| formula | symmetry | functional | remark | G_H [GPa] | isotropic Young's modulus in the Voigt–Reuss–Hill (VRH) scheme [GPa] | C11 [GPa] | C12 [GPa] | C44 [GPa] | maximum local spin moment [μB] |
|---|---|---|---|---|---|---|---|---|---|
| Ba2CrNbO6 | Fm-3m | hybrid DFT (HSE06) | not the ground state | 111.3 | 275.0 | 314.0 | 103.3 | 115.4 | 2.824 |